Simulation summary

- aqueous half-reaction [Ru(C2H4NO2)(H2O)4]²⁺ + e⁻ ⇌ [Ru(C2H4NO2)(H2O)4]⁺, ligand, in any protonation state: glycinate: LC-ωPBE-D3(BJ)/SMD//B3LYP-D4 with no outer waters and a literature proton hydration energy (remark: the same calculation in ωB97M-V/SMD missed its lab check; the method's mean absolute error on like measurements is 0.44 V) standard redox potential (vs. SHE) 0.24 V
- the aqueous half-reaction [MoF3(OH)(H2O)2] + e⁻ ⇌ [MoF3(OH)(H2O)2]⁻: ωB97M-V/SMD//B3LYP-D4 with no outer waters and a literature proton hydration energy (remark: this method missed its lab check; the method's mean absolute error on like measurements is 0.49 V) standard redox potential (vs. SHE) -0.48 V
- the aqueous half-reaction [RuF2(H2O)4]²⁺ + e⁻ ⇌ [RuF2(H2O)4]⁺: ωB97M-V/C-PCM//B3LYP-D4 with no outer waters and a literature proton hydration energy (remark: the same calculation in ωB97M-V/SMD missed its lab check) standard redox potential (vs. SHE) 2.61 V
- electrochemical reduction of [SnCl3(H2O)3]⁺(aq) by 2 e⁻ to give [SnCl3]⁻(aq) with loss of 3 H2O: PBE0-D3(BJ)/SMD//B3LYP-D4 with 12 explicit outer waters (remark: the method's mean absolute error on like measurements is 0.19 V) standard redox potential (vs. SHE) 0.24 V
- half-reaction [Sn(OH)5(H2O)]⁻(aq) + 2 H⁺(aq) + 2 e⁻ → [Sn(OH)3]⁻(aq) + 3 H2O: LC-ωPBE-D3(BJ)/SMD//B3LYP-D4 with no outer waters (remark: the same calculation in ωB97M-V/SMD missed its lab check; the method's mean absolute error on like measurements is 0.44 V) standard redox potential (vs. SHE) 0.18 V
- the aqueous half-reaction [RuOF3(OH)(H2O)] + 2 H⁺ + 2 e⁻ ⇌ [RuF3(OH)(H2O)2]: r2SCAN-D4/SMD//B3LYP-D4 with no outer waters (remark: the same calculation in ωB97M-V/SMD missed its lab check; the method's mean absolute error on like measurements is 0.26 V) standard redox potential (vs. SHE) 1.23 V
- aqueous half-reaction [MoO2F3(H2O)]⁻ + e⁻ ⇌ [MoOF3(OH)2]²⁻: ωB97M-V/SMD//B3LYP-D4 with no outer waters and a literature proton hydration energy (remark: this method missed its lab check; the method's mean absolute error on like measurements is 0.49 V) standard redox potential (vs. SHE) -0.25 V
- aqueous half-reaction [Co(H2O2)(O2)(H2O)4]⁺ + e⁻ ⇌ [Co(HO2)2(H2O)3] + H2O, ligand, in any protonation state: peroxide: r2SCAN-D4/SMD//B3LYP-D4 with no outer waters and a literature proton hydration energy (remark: the same calculation in ωB97M-V/SMD missed its lab check; the method's mean absolute error on like measurements is 0.26 V; a ligand is largely a radical, so the oxidation state is only formal) standard redox potential (vs. SHE) 0.50 V